First-principles data

Task: estimate the r2SCAN+U result for PuLu$_2$O$_6$ (space group #71).
Answer: n(Pu 5f) per atom summed over filled states 4.6, centroid of the occupied Pu 5f PDOS (E$_{VBM}$ = 0) -2.11 eV, n(O 2p) per atom summed over filled states 4.7 and centroid of the occupied O 2p PDOS (E$_{VBM}$ = 0) -2.67 eV

Q: What does r2SCAN meta-GGA give for LaCo2GeB (space group I4mm)?
A: The n(La 5d) per atom summed over filled states is 2.2, the normalized first moment of the occupied La 5d projected density of states about E$_F$ is -2.82 eV, the n(La 4f) per atom summed over filled states is 0.2, the normalized first moment of the occupied La 4f projected density of states about E$_F$ is -1.90 eV, the n(Co 3d) per atom summed over filled states is 7.9 and the normalized first moment of the occupied Co 3d projected density of states about E$_F$ is -2.05 eV.

Task: estimate the r2SCAN meta-GGA result for Al$_2$Au$_5$Y (space group #71).
Answer: n(Y 4d) per atom summed over filled states 2.0, normalized first moment of the occupied Y 4d projected density of states about E$_F$ -2.73 eV, n(Au 5d) per atom summed over filled states 9.7, normalized first moment of the occupied Au 5d projected density of states about E$_F$ -5.03 eV, n(Al 3p) per atom summed over filled states 2.5 and normalized first moment of the occupied Al 3p projected density of states about E$_F$ -3.82 eV

Task: estimate the r2SCAN+rVV10 result for Er$_2$Na$_3$SbTe$_6$ (space group #12).
Answer: n(Te 5p) per atom summed over filled states 4.8 and centroid of the occupied Te 5p PDOS (E$_{VBM}$ = 0) -1.83 eV

Q: What does r2SCAN meta-GGA give for TiPd5Ge (space group P4/mmm)?
A: The n(Ti 3d) per atom summed over filled states is 2.6, the normalized first moment of the occupied Ti 3d projected density of states about E$_F$ is -3.11 eV, the n(Pd 4d) per atom summed over filled states is 9.3, the normalized first moment of the occupied Pd 4d projected density of states about E$_F$ is -3.84 eV, the n(Ge 4s) per atom summed over filled states is 1.4 and the normalized first moment of the occupied Ge 4s projected density of states about E$_F$ is -9.91 eV.

Task: estimate the r2SCAN meta-GGA result for Ru$_2$YSb$_2$ (space group #139).
Answer: n(Sb 5p) per atom summed over filled states 3.3 and normalized first moment of the occupied Sb 5p projected density of states about E$_F$ -4.51 eV

Task: estimate the r2SCAN meta-GGA result for NbTa$_2$B$_6$ (space group #191).
Answer: n(Ta 5d) per atom summed over filled states 3.9, normalized first moment of the occupied Ta 5d projected density of states about E$_F$ -4.96 eV, n(Nb 4d) per atom summed over filled states 4.2, normalized first moment of the occupied Nb 4d projected density of states about E$_F$ -4.66 eV, n(B 2p) per atom summed over filled states 2.5 and normalized first moment of the occupied B 2p projected density of states about E$_F$ -6.63 eV

Q: What does r2SCAN+U give for Na$_6$Co(SO$_4$)$_4$·4H$_2$O (space group #2)?
A: The n(Co 3d) per atom summed over filled states is 7.2, the centroid of the occupied Co 3d PDOS (E$_{VBM}$ = 0) is -1.91 eV, the n(H 1s) per atom summed over filled states is 0.4, the centroid of the occupied H 1s PDOS (E$_{VBM}$ = 0) is -7.38 eV, the n(S 3p) per atom summed over filled states is 1.2 and the centroid of the occupied S 3p PDOS (E$_{VBM}$ = 0) is -6.10 eV.

Q: What does r2SCAN+rVV10 give for SnKCsF$_4$ (space group #107)?
A: The n(Sn 5p) per atom summed over filled states is 1.0, the centroid of the occupied Sn 5p PDOS (E$_{VBM}$ = 0) is -3.45 eV, the n(F 2p) per atom summed over filled states is 5.7 and the centroid of the occupied F 2p PDOS (E$_{VBM}$ = 0) is -3.55 eV.

Task: estimate the r2SCAN+rVV10 result for lanthanum(III) telluride (La$_2$Te$_3$) (space group #167).
Answer: n(La 5d) per atom summed over filled states 1.8, n(La 4f) per atom summed over filled states 0.2, centroid of the occupied La 4f PDOS (E$_{VBM}$ = 0) -0.75 eV, n(Te 5s) per atom summed over filled states 1.7, centroid of the occupied Te 5s PDOS (E$_{VBM}$ = 0) -9.67 eV and n(Te 5p) per atom summed over filled states 4.6

Task: estimate the r2SCAN+rVV10 result for Bi$_4$In$_4$Ba$_3$ (space group #71).
Answer: n(Ba 5p) per atom summed over filled states 6.0, normalized first moment of the occupied Ba 5p projected density of states about E$_F$ -14.17 eV, n(In 5s) per atom summed over filled states 1.5, normalized first moment of the occupied In 5s projected density of states about E$_F$ -4.89 eV, n(In 5p) per atom summed over filled states 1.9 and n(Bi 6s) per atom summed over filled states 1.8

Q: What does r2SCAN+rVV10 give for UIBrF (space group #160)?
A: The n(U 6d) per atom summed over filled states is 1.3, the centroid of the occupied U 6d PDOS (E$_{VBM}$ = 0) is -5.06 eV, the n(U 5f) per atom summed over filled states is 3.2, the centroid of the occupied U 5f PDOS (E$_{VBM}$ = 0) is -0.19 eV, the n(I 5p) per atom summed over filled states is 5.2 and the centroid of the occupied I 5p PDOS (E$_{VBM}$ = 0) is -3.34 eV.

Q: What does r2SCAN+rVV10 give for Y$_5$PTe$_4$ (space group #139)?
A: The n(Y 4d) per atom summed over filled states is 2.2, the n(P 3p) per atom summed over filled states is 4.0, the normalized first moment of the occupied P 3p projected density of states about E$_F$ is -3.33 eV, the n(Te 5s) per atom summed over filled states is 1.6, the normalized first moment of the occupied Te 5s projected density of states about E$_F$ is -12.61 eV and the n(Te 5p) per atom summed over filled states is 4.5.

Q: What does r2SCAN meta-GGA give for SnRh$_4$La$_2$Sb$_3$ (space group #115)?
A: The n(Sn 5s) per atom summed over filled states is 1.3, the normalized first moment of the occupied Sn 5s projected density of states about E$_F$ is -7.92 eV, the n(Sn 5p) per atom summed over filled states is 2.6, the normalized first moment of the occupied Sn 5p projected density of states about E$_F$ is -3.31 eV, the n(Sb 5s) per atom summed over filled states is 1.5 and the normalized first moment of the occupied Sb 5s projected density of states about E$_F$ is -10.24 eV.

Task: estimate the r2SCAN meta-GGA result for AuPt$_2$Ca$_5$ (space group #140).
Answer: n(Pt 5d) per atom summed over filled states 9.5, normalized first moment of the occupied Pt 5d projected density of states about E$_F$ -3.08 eV, n(Au 5d) per atom summed over filled states 9.9 and normalized first moment of the occupied Au 5d projected density of states about E$_F$ -4.52 eV

Q: What does r2SCAN+rVV10 give for Sr2Pd3Sb2 (space group P21/c)?
A: The n(Pd 4d) per atom summed over filled states is 9.5, the normalized first moment of the occupied Pd 4d projected density of states about E$_F$ is -2.86 eV, the n(Sb 5s) per atom summed over filled states is 1.6, the normalized first moment of the occupied Sb 5s projected density of states about E$_F$ is -9.67 eV, the n(Sb 5p) per atom summed over filled states is 4.0 and the normalized first moment of the occupied Sb 5p projected density of states about E$_F$ is -2.85 eV.

Task: estimate the r2SCAN meta-GGA result for BaPd4Si2 (space group P42/mnm).
Answer: n(Ba 5p) per atom summed over filled states 5.9, normalized first moment of the occupied Ba 5p projected density of states about E$_F$ -13.14 eV, n(Pd 4d) per atom summed over filled states 9.3, normalized first moment of the occupied Pd 4d projected density of states about E$_F$ -3.26 eV, n(Si 3p) per atom summed over filled states 2.9 and normalized first moment of the occupied Si 3p projected density of states about E$_F$ -3.42 eV

Task: estimate the r2SCAN meta-GGA result for IrCoYSi$_2$ (space group #119).
Answer: n(Si 3p) per atom summed over filled states 2.9 and normalized first moment of the occupied Si 3p projected density of states about E$_F$ -4.22 eV

Task: estimate the r2SCAN+U result for RuCuO$_3$F (space group #2).
Answer: n(F 2p) per atom summed over filled states 5.6 and centroid of the occupied F 2p PDOS (E$_{VBM}$ = 0) -4.49 eV

Task: estimate the r2SCAN meta-GGA result for Ga$_2$InCa$_5$ (space group #140).
Answer: n(Ga 4p) per atom summed over filled states 3.2 and normalized first moment of the occupied Ga 4p projected density of states about E$_F$ -1.38 eV

Q: What does r2SCAN meta-GGA give for Al$_8$AuY$_2$ (space group #123)?
A: The n(Y 4d) per atom summed over filled states is 2.7, the normalized first moment of the occupied Y 4d projected density of states about E$_F$ is -2.68 eV, the n(Au 5d) per atom summed over filled states is 9.5, the normalized first moment of the occupied Au 5d projected density of states about E$_F$ is -7.04 eV, the n(Al 3p) per atom summed over filled states is 2.1 and the normalized first moment of the occupied Al 3p projected density of states about E$_F$ is -3.66 eV.

Q: What does r2SCAN+rVV10 give for orthorhombic palladium disulfide?
A: The n(Pd 4d) per atom summed over filled states is 8.9, the centroid of the occupied Pd 4d PDOS (E$_{VBM}$ = 0) is -3.62 eV, the n(S 3p) per atom summed over filled states is 4.2 and the centroid of the occupied S 3p PDOS (E$_{VBM}$ = 0) is -4.99 eV.

Q: What does r2SCAN meta-GGA give for Li4SnP6O18 (space group P1)?
A: The n(Sn 5s) per atom summed over filled states is 1.8, the centroid of the occupied Sn 5s PDOS (E$_{VBM}$ = 0) is -2.86 eV, the n(Sn 5p) per atom summed over filled states is 0.9, the centroid of the occupied Sn 5p PDOS (E$_{VBM}$ = 0) is -4.27 eV, the n(P 3p) per atom summed over filled states is 1.2 and the centroid of the occupied P 3p PDOS (E$_{VBM}$ = 0) is -6.52 eV.

Task: estimate the r2SCAN meta-GGA result for Pt$_2$MgCaGe$_2$ (space group #164).
Answer: n(Pt 5d) per atom summed over filled states 9.2, normalized first moment of the occupied Pt 5d projected density of states about E$_F$ -3.66 eV, n(Ge 4s) per atom summed over filled states 1.6, normalized first moment of the occupied Ge 4s projected density of states about E$_F$ -9.07 eV, n(Ge 4p) per atom summed over filled states 3.3 and normalized first moment of the occupied Ge 4p projected density of states about E$_F$ -3.52 eV

Task: estimate the r2SCAN meta-GGA result for Y2ScIn9 (space group P4/mmm).
Answer: n(In 5p) per atom summed over filled states 2.0 and normalized first moment of the occupied In 5p projected density of states about E$_F$ -3.26 eV

Q: What does r2SCAN meta-GGA give for B2 TmMg (space group Pm-3m)?
A: The n(Tm 5d) per atom summed over filled states is 2.5 and the normalized first moment of the occupied Tm 5d projected density of states about E$_F$ is -1.18 eV.

Q: What does r2SCAN meta-GGA give for ZrIr2 (space group I41/amd)?
A: The n(Zr 4d) per atom summed over filled states is 3.0, the normalized first moment of the occupied Zr 4d projected density of states about E$_F$ is -3.01 eV, the n(Ir 5d) per atom summed over filled states is 7.9 and the normalized first moment of the occupied Ir 5d projected density of states about E$_F$ is -2.92 eV.

Q: What does r2SCAN+rVV10 give for HgRbCs$_2$Cl$_5$ (space group #36)?
A: The n(Cl 3p) per atom summed over filled states is 5.7 and the centroid of the occupied Cl 3p PDOS (E$_{VBM}$ = 0) is -1.07 eV.

Task: estimate the r2SCAN meta-GGA result for Ac$_2$ONF (space group #156).
Answer: n(N 2p) per atom summed over filled states 3.8, centroid of the occupied N 2p PDOS (E$_{VBM}$ = 0) -0.88 eV, n(F 2p) per atom summed over filled states 5.5 and centroid of the occupied F 2p PDOS (E$_{VBM}$ = 0) -5.54 eV

Q: What does r2SCAN meta-GGA give for GaMgSr$_2$ (space group #123)?
A: The n(Ga 4s) per atom summed over filled states is 1.7, the normalized first moment of the occupied Ga 4s projected density of states about E$_F$ is -5.65 eV, the n(Ga 4p) per atom summed over filled states is 2.9 and the normalized first moment of the occupied Ga 4p projected density of states about E$_F$ is -1.06 eV.

Task: estimate the r2SCAN meta-GGA result for GaYCa (space group #194).
Answer: n(Y 4d) per atom summed over filled states 2.2, normalized first moment of the occupied Y 4d projected density of states about E$_F$ -1.54 eV, n(Ga 4s) per atom summed over filled states 1.3, normalized first moment of the occupied Ga 4s projected density of states about E$_F$ -6.03 eV, n(Ga 4p) per atom summed over filled states 3.0 and normalized first moment of the occupied Ga 4p projected density of states about E$_F$ -1.45 eV

Q: What does r2SCAN meta-GGA give for Al$_2$GaBiO$_6$ (space group #15)?
A: The n(Ga 4p) per atom summed over filled states is 0.7, the centroid of the occupied Ga 4p PDOS (E$_{VBM}$ = 0) is -3.76 eV, the n(Al 3p) per atom summed over filled states is 0.7, the centroid of the occupied Al 3p PDOS (E$_{VBM}$ = 0) is -3.81 eV, the n(O 2p) per atom summed over filled states is 5.1 and the centroid of the occupied O 2p PDOS (E$_{VBM}$ = 0) is -2.72 eV.